Calculated properties

[mTASK] (110)-oriented Si2GeSn surface (#42), 13.0 Å slab, dangling bonds saturated with H: CBM depth below vacuum = 3.2 eV
[EAM (force field)] (100)-oriented CoPd3Ni4 surface (#139), film 5.5 angstroms in thickness: surface energy per unit area = 1.7 J/m²
[DFT-PBEsol] TiTa2WN4 (#156), Pb replacing Ta (site 1 of 2), 1 out of 8: density of electronic states g(E) within roughly 0.4 eV on either side of the Fermi level = 0.313 states/eV per atom
[HSE03] H2MnPCO6 (#12): theoretical largest gap near EF = 4.074 eV, theoretical highest occupied to lowest unoccupied eigenvalue gap = 4.074 eV, max. atomic spin moment ms = 4.469 μB
[r²SCAN+SOC] (10-10)-oriented Zr2NiP2 surface (#194), film 9.7 angstroms in thickness: vacuum work function = 3.7 eV
[DFT-HSE06] TiTaWMo (#216), Re replacing Mo, 1 out of 8: substitution energy = -1.0 eV
[DFT (LDA)] Ag3Cu (#129): density of electronic states g(E) within roughly 0.4 eV on either side of the Fermi level = 0.283 states/eV per atom
[PBEsol0] 3R-CuAlO2: theoretical largest gap near EF = 4.266 eV, theoretical highest occupied to lowest unoccupied eigenvalue gap = 4.266 eV
[HISS] (110)-oriented MgLaCuZn surface (#216), film 9.7 angstroms in thickness: theoretical energy band gap = 0.0 eV
[WC] (0001)-oriented Li2NiO2 surface (#164), film 9.9 angstroms in thickness: ionization potential = 2.3 eV
[r²SCAN+SOC] Zr4Sb2AsP (#164), neutral As vacancy, supercell size: 32 atoms: density of electronic states g(E) within roughly 0.4 eV on either side of the Fermi level = 0.454 states/eV per atom
[MACE-MPA-0 (machine-learned potential)] Zr2TiNi (#99): incompressibility = 106 GPa
[SCAN+rVV10] Y2C3N6 (#12), Ge replacing C (site 1 of 2), 1 out of 9 (remark: doubtful: it includes the strain energy of another functional's geometry): substitution energy = 3.1 eV
[DFT-r2SCAN] Sn3Ge6Si (#8), Pb replacing Sn (site 1 of 3), 1 out of 9: unit cell dimension a = 13.88 angstrom, b-axis length = 4.199 angstrom, unit-cell edge length c = 10.29 angstrom, mean dopant-site bond length (CN = 4) = 2.674 angstrom, ΔV/V (per-atom volumes) = 0.640 %
[PBEsol+DMFT] GeAs2Te4 (R-3m), Pd substituting for Te (3-fold site), 1 in 16: max. long-lived d moment (PM state) = 0.021 μB, maximum equal-time d-shell moment = 0.710 μB
[r²SCAN+D3(BJ)] Cu2Te (#12), neutral Cu vacancy (11-fold site), supercell size: 24 atoms: mean outward NN displacement Δr around the defect = -0.029 angstrom, largest atomic shift in the host crystal = 0.196 angstrom
[DSH] CsPH (#1), neutral H vacancy (3-fold site), supercell size: 36 atoms: theoretical largest gap near EF = 3.251 eV, theoretical highest occupied to lowest unoccupied eigenvalue gap = 3.251 eV, M_tot per cell = 1 μB, max. atomic spin moment ms = 0.240 μB
[DFT-HSE06] YHfGe (#129), Sc replacing Hf, 1 out of 8: substitution energy = -0.2 eV
[DFT-r2SCAN] AsP, Ge substituting for As in a sheet, 12.5% Ge: thickness d from the bottommost to the topmost atom = 1.516 angstrom, mean dopant-site bond length (CN = 3) = 2.385 angstrom, ΔA_atom/A_atom = 1.580 %
[r²SCAN+SOC] Pt4Pd3 (Immm), (010) surface, 7.8 Å film (remark: doubtful: it includes the strain energy of another functional's geometry): surface energy per unit area = 1.9 J/m²
[optPBE-vdW] LaZn2GeC (#63): E_form = -0.1 eV/atom
[DFT-HSE06] (110)-oriented VCu2 surface (#139), film 8.8 angstroms in thickness: theoretical energy band gap = 0.0 eV
[DFT-PBEsol] TaSiP (#129): incompressibility = 190 GPa
[DFT-r2SCAN] Y2RuCo (#123): density of electronic states g(E) within roughly 0.4 eV on either side of the Fermi level = 0.614 states/eV per atom
[DFT-r2SCAN] Rb2PtBr2I4 (#139), neutral Rb interstitial, supercell size: 36 atoms: largest atomic shift in the host crystal = 0.130 angstrom
[optPBE-vdW] K3Ba6BiSb2O3 (#12) (remark: doubtful: it includes the strain energy of another functional's geometry): formation energy referenced to the P4/mmm phases of KBa2BiO and KBa2SbO = 0.400 meV atom⁻¹
[DFT-r2SCAN] C15 TiCo2 (#227), Ag replacing Co, 1 out of 16: density of electronic states g(E) within roughly 0.4 eV on either side of the Fermi level = 1.332 states/eV per atom
[PET-OMAD-S (machine-learned potential)] Zr4TiZn5 (P4/mmm), (110) surface, 4.6 Å film: surface energy per unit area = 1.8 J/m²
[DFT-r2SCAN] In3Ga5As7Sb (#1), Al replacing Ga (site 2 of 5), 1 out of 10: unit cell dimension a = 4.154 angstrom, b-axis length = 9.277 angstrom, unit-cell edge length c = 11.08 angstrom, mean dopant-site bond length (CN = 4) = 2.491 angstrom, ΔV/V (per-atom volumes) = -0.145 %
[DFT-r2SCAN] TaCo2Ni (P4/mmm), neutral Ni-on-Ta antisite, 32-atom cell: mean outward NN displacement Δr around the defect = -0.037 angstrom, largest atomic shift in the host crystal = 0.042 angstrom
[DFT-PBEsol] (0001)-oriented PdCu3 surface (#194), film 8.4 angstroms in thickness: theoretical energy band gap = 0.0 eV; vs observed: bulk PdCu3 (Fm-3m): band gap 0 eV (a metal, no gap)
[vdW-DF2] (101)-oriented Pt5Zn4Ga surface (#123), film 11.2 angstroms in thickness: vacuum work function = 5.1 eV